Computed values

hydrogen interstitial (H_i) in amorphous In-Zn oxide with In:Zn = 1:1, H bound to a pair of Zn atoms at distances of 1.63 and 1.82 Å, q = -1, no O closer to H than the one at 2.62 Å | r2SCAN (remark: a learned potential made the glass; this method's wavenumbers just missed their lab check) | highest harmonic wavenumber of H 1524 cm⁻¹ | net charge on H by Bader partitioning -0.44 e
crystalline germanium (Fd-3m) with 6.8×10²⁰ cm⁻³ of phosphorus impurities occupying 1.56% of the lattice sites, periodically repeated neutral dopants, lattice constants fixed at the undoped r2SCAN values, no SOC, L-point conduction band edge | r2SCAN (remark: the same calculation in HSE06 missed its lab check; the band edge that is followed isn't the host's outermost in this method) | calculated doping-induced band gap change between the host-like band edges -0.026 eV
TiN(001)/monoclinic HfO2(010)/TiN(001) capacitor, Ti atom (bonded to 1 H at 1.71 Å and 6 N at 2.11 to 2.17 Å; bonded to the added H; 2.1 Å into the electrode from the electrode's outer plane) at interstitial H (3.1 Å into the electrode from the electrode's outer plane) in a stack | r2SCAN (remark: one small model of the interface; the stack has a lower, rebuilt form) | ground-state net Bader charge on the titanium atom 1.78 e
amorphous Al2O3 with 7.2 OH per nm², Al atom (bonded to 3 C, and to O of the surface) of intact adsorbed AlMe3, coverage 0.90 per nm² | r²SCAN+rVV10 (remark: one small patch, and a learned potential made the glass; the surface is metastable, as it has a lower form; at best metastable, as a reacted form is lower; a bond of the surface opens) | min. Al-C bond distance 1.97 Å | longest Al-C bond distance 1.99 Å | bond length between adsorbate Al and surface O 1.90 Å | z coordinate relative to the highest non-hydrogen atom of the slab without adsorbate 1.0 Å
isolated system of one neutral phosphorus atom and one neutral nickel atom, lowest state found, referenced to the free atoms | scalar-relativistic LDA (remark: not checked against measurements) | interaction potential at an internuclear distance of 0.2 Å 7994.2 eV | interaction potential at an internuclear distance of 0.25 Å 5032.6 eV | interaction potential at an internuclear distance of 0.3 Å 3284.2 eV | interaction potential at an internuclear distance of 0.35 Å 2219.8 eV | interaction potential at an internuclear distance of 0.4 Å 1539.6 eV | interaction potential at an internuclear distance of 0.45 Å 1097.7 eV
cubic niobium (Nb) in Im-3m, isolated [111] wire in vacuum, 1.97 nm in diameter,, 48 atoms per unit cell | PBEsol on rescaled r²SCAN geometries (remark: this method missed its lab check on elements' work functions) | work function Φ 4.35 eV
hydrogen interstitial (H_i) in amorphous In-Ga oxide with In:Ga = 1:1, realization no. 1 of the 180-atom cell, electron chemical potential at the CBM, atomic reference ½H2 | r2SCAN (remark: a learned potential made the glass; the activation energy is too high, to judge by measurements) | ΔE_f(min) + ΔE_m(long-range) for charge state +1 0.12 eV
Si(111) with a monolayer of H (one on each outermost Si atom), etch step (*Si)GeH2Cl + HCl(g) → *SiH + GeH2Cl2(g) (HCl breaking the last Ge-Si back bond), 1.15 nm² slab model | HSE06-D3(BJ)//r²SCAN+rVV10 (remark: not checked against measurements) | adsorption energy E_ads before reaction (negative = exothermic) -0.29 eV | energy of the separated products relative to the separated reactants 0.04 eV | reaction energy from separated reactants to adsorbed products -0.29 eV | desorption energy E_des of the volatile product 0.33 eV
a-InGaZnO (In:Ga:Zn = 1:1:2), Zn atom (bonded to 3 O and 1 H; to 4 O without the defect; 1.69 Å from the defect) at an O vacancy holding one H (charge -1; as H on metal; the missing O was bonded to 1 In, 1 Ga and 2 Zn; nearest metals Zn at 1.9 Å, Zn at 1.9 Å, In at 2.5 Å, Ga at 2.9 Å and In at 3.4 Å) | HSE06 on r²SCAN geometries (remark: such values missed their lab check; a learned potential made the glass; it may ionize in a larger cell; metals trap two of the electrons, and in HSE06 such forms are almost never as stable as charge +1; includes a lasting rearrangement of the glass) | C_Q (e²qQ/h) of ⁶⁷Zn -13.6 MHz
bare Si(100), with buckled dimers (p(2×2)) versus methylated amorphous SiO2 (a model of SiOCH), with 2.8 Si-CH3 and 1.4 OH per nm², initial uptake of PCl3 with no inhibitor, P_prec = 10 Pa | transition-state theory on optB88-vdW//r²SCAN+rVV10 (no better than guessing on published processes) (remark: r2SCAN+rVV10 missed its lab check on sticking probabilities; first steps on ideal surfaces, not a film's selectivity; one patch of a glass that a learned potential made; the slab may have a lower form; this approach missed its lab check on selectivity; uptake on bare Si may be too high) | Δlog₁₀(uptake rate) at 400 °C (bare Si minus SiOCH) 10.3 | Δlog₁₀(uptake rate) at 500 °C (bare Si minus SiOCH) 9.5 | Δlog₁₀(uptake rate) at 600 °C (bare Si minus SiOCH) 8.8
o-Hf0.5Zr0.5O2 (Pca2₁, polar), epitaxial constraint: polar phase (111), biaxial strain -2%, orientation of lowest energy for this phase, 1 SQS, Hf16Zr16O64 | HSE06 on r²SCAN+rVV10 geometries (remark: not checked against measurements) | calculated E_gap 5.7 eV
CHNH2* → NH2* + CH* on Si-terminated tetragonal WSi2(112) | r²SCAN+rVV10//rev-vdW-DF2 (remark: the same calculation in rev-vdW-DF2 missed its lab check; the surface itself rearranges) | activation energy (E_a) relative to the adsorbed reactant state 0.61 eV
cation-codoped polar orthorhombic Hf0.5Zr0.5O2 containing Ga (3.12% of cation sites) and Ta (3.12% of cation sites), 0 GPa, one Hf15Zr15GaTaO64 quasirandom supercell, spatially uniform +P to −P switching, tetragonal pathway | r²SCAN+rVV10 (remark: not checked against measurements) | activation barrier for ferroelectric switching 46.3 meV per formula unit | energy of the polarization-reversed state with respect to the starting state, for a fixed dopant arrangement 0.6 meV per formula unit | spontaneous polarization P_s (half the switched charge along c) 51.8 μC cm⁻²
perovskite modification of NaTaO3, space group Pnma, unstressed, pseudo-cubic axes ordered a ≤ b ≤ c, fixed-strain monodomain response at 0 K | r²SCAN+rVV10 with PBEsol's Born charges and ε∞ (remark: this method missed its lab check; the soft mode is very sensitive to the pseudopotentials) | b-axis large-signal dielectric constant κ for a ±1 MV/cm field swing 106 | b-axis polarization induced by an electric field of 1 MV/cm 9.31 μC cm⁻² | ESD at 1 MV/cm along b 4.30 J/cm³
silicon at the coincidence boundary joining the (110) planes of molybdenum and body-centred cubic tantalum, substituting on the most compressed Mo site, one solute atom per 0.63 nm², matched at 9:8 surface cells, rotated by 19.5°, Ta strained by 1.1% and 1.1% | r2SCAN (remark: not checked against measurements; an idealized interface, with no sites tried inside the Ta; an atom of the conductor has entered the other material) | E_seg vs. substitutional solute in bulk Mo (E_seg < 0: segregation favored) 0.03 eV
gas-phase dissociative ionization e⁻ + GeMe3I → GeMe3 + I⁺ + 2 e⁻ | r²SCAN-D4//ωB97X-D3(BJ) (remark: not checked against measurements) | reaction threshold energy from thermochemistry at 0 K 13.52 eV
reaction Ti(CH3)* → Ti* + CH3* on Si-terminated C54-TiSi2(111) | optB88-vdW//rev-vdW-DF2 (remark: the same calculation in rev-vdW-DF2 missed its lab check) | activation energy (E_a) relative to the adsorbed reactant state 0.37 eV
4H-SiC in P63mc, interstitial Cl | HSE06 (remark: a lower state may be missing; a charge may not be stable; this method missed its lab check on levels) | zero-phonon transition energy for hole capture by the q = -1 defect 2.91 eV | relaxation energy for hole capture in charge state -1 0.40 eV | mean phonon energy E_ph for capture of a hole by the -1 charge state 85 meV | lower limit of the Huang-Rhys parameter for hole capture at q = -1 4.7 | classical activation barrier to radiationless hole capture at a centre of charge -1 3.97 eV | vertical emission energy for radiative hole capture by the -1 state 2.51 eV
RuI adsorption on Ru/Si-terminated CsCl-type RuSi(110) | RPBE//rev-vdW-DF2 (remark: the same calculation in rev-vdW-DF2 missed its lab check) | formation energy referenced to solid Ru and gas-phase HI and H2 0.21 eV
the reaction Ru(cyclo[CCHCHCHCH])* → Ru* + cyclo[CCHCHCHCH]* on Ru(10-15) | harmonic transition-state theory on r²SCAN+rVV10//rev-vdW-DF2 (remark: the same calculation in rev-vdW-DF2 missed its lab check on barriers) | log10 of the forward rate constant in s⁻¹ at 200 °C 2.7 | log10 of the forward rate constant in s⁻¹ at 300 °C 4.5 | log10 of the forward rate constant in s⁻¹ at 400 °C 5.7 | base-10 logarithm of the per-site reverse rate constant in s⁻¹ at 300 °C and unit coverages 3.0
SiO2 on 4H-SiC(11-20), Si atom (bonded to 3 O at 1.62 to 1.64 Å and 1 C at 1.80 Å; bonded to the added C; 2.7 Å into the amorphous SiO2 from the interface) at interstitial C (charge -1; spin moment 1 μB; 4.5 Å into the amorphous SiO2 from the interface) in a stack | r²SCAN ΔSCF on HSE06 geometries (remark: atoms' shifts narrowly missed their lab check; one small model of the interface; the mean of any spin-split line; the frozen core made Si's shifts 12% too large in test molecules; includes this model's interface dipole) | Si 2p XPS chemical shift from the mean binding energy in the defect-free 4H-SiC interior 0.75 eV
OH⁻-induced splitting of Si(OH)2F-OSiH3 (SiO2 model cluster) at its Si–O bond under aqueous conditions, 1 further explicit water, etchant at 1 mol/L, associative path | LC-ωPBE-D3(BJ)/SMD//B3LYP-D4 (remark: this method missed its lab check; with so few waters the separated reactants lie too high, so the etchant seems too reactive) | Δ‡G at 25 °C (greatest increase from the reactants or any preceding local minimum) 50.0 kJ/mol | log10 of the reaction rate per bond in 1/s from the Eyring equation at 25 °C with 1 M etchant 4.0
isolated slab with 8 metal-atom layers built from bulk P42/nmc ZrO2 in the (112) orientation, 3 O replaced with 3 NH per face per 37 Å² surface unit cell, indices based on a 3.6 × 3.6 × 5.2 Å unit cell | r²SCAN+rVV10 (remark: not checked against measurements; sensitive to the arrangement of H; the k-mesh can miss a band edge) | ionisation potential averaged over the two faces 4.69 eV | χ (mean of both faces) 1.05 eV | calculated E_gap (counting any surface states) 3.6 eV
the reaction Al(CH3CH(CH2)CH3)3Cl* → Al(CH3CH(CH2)CH3)2Cl* + CH3CH(CH2)CH3* on Al-terminated RuAl(100) | RPBE//rev-vdW-DF2 (remark: this method puts whole depositions too far uphill) | surface reaction energy ΔE, each adsorbate in its own cell -0.28 eV
*Ta(NH2)I + *H → *Ta(NH2) + *HI step over N-terminated ε-phase TaN(10-11) | optB88-vdW//rev-vdW-DF2 (remark: this method puts whole depositions too far uphill) | surface reaction energy ΔE, each adsorbate in its own cell 2.56 eV
gas-phase reaction Rh(MeCp)(chd) + H2 → RhH(chd) + MeCpH, chd: 1,3-cyclohexadiene | PBE0-D3(BJ) | magnitude of the imaginary vibrational frequency at the first-order saddle point 1049 cm⁻¹ | d(H-H) of the breaking bond in the transition state 1.219 Å | Rh···C separation in the TS structure for the bond undergoing scission 2.627 Å | d_TS(C-H), forming bond 1.464 Å | d_TS(Rh-H), forming bond 1.620 Å
SiH3Br* → SiH2Br* + H* on the Si-terminated tetragonal MoSi2(112) surface | r²SCAN+rVV10//rev-vdW-DF2 (remark: not checked against measurements) | surface reaction energy ΔE, each adsorbate in its own cell -1.24 eV
gas-phase abstraction pathway from MoOCl4 + H to MoOCl3 + HCl | CCSD(T)//ωB97X-D3(BJ) (remark: the same calculation in ωB97M-V missed its lab check on activation energies; its basis overbinds saddles with such heavy atoms, so the barrier is probably too low) | enthalpy of the doublet transition state relative to the separated reactants at 298 K 1.6 kJ/mol
polar orthorhombic (Pca21) ZrO2 with Si on 6.25% of the cation sites and uncompensated vacancies on 1.56% of the O sites, stress-free, one quasi-random Zr30Si2O63 cell, uniform polarization reversal with the polar and spacer layers swapping roles | HSE06 on r²SCAN+rVV10 geometries (remark: not checked against measurements) | activation barrier for ferroelectric switching 31.2 meV per formula unit
the gas-phase dissociative ionization e⁻ + Se(SiMe3) → Se + SiMe3⁺ + 2 e⁻ | B2GP-PLYP-D3(BJ)//ωB97X-D3(BJ) (remark: not checked against measurements) | reaction threshold energy from thermochemistry at 0 K 9.59 eV
NO/Pt(111), lateral cell area: 1.29 nm² | optB88-vdW//rev-vdW-DF2 (remark: a forced packing, past saturation) | integral adsorption energy per adsorbate at 13.2 nm⁻² (negative if bound) -1.22 eV | integral adsorption energy per adsorbate at 14.8 nm⁻² (negative if bound) -0.89 eV
a-InGaZnO (In:Ga:Zn = 10:1:1), O atom (bonded to 2 In, 1 Ga and 1 Zn; 2.84 Å from the defect) at an O vacancy holding two H (charge 0; as two H on metals; the missing O was bonded to 2 In, 1 Ga and 1 Zn; nearest metals Ga at 2.2 Å, Zn at 2.2 Å, In at 2.2 Å, In at 2.3 Å and In at 3.6 Å) | LAK on r²SCAN geometries (remark: such values missed their lab check; a learned potential made the glass) | ¹⁷O NMR quadrupolar coupling parameter C_Q 2.77 MHz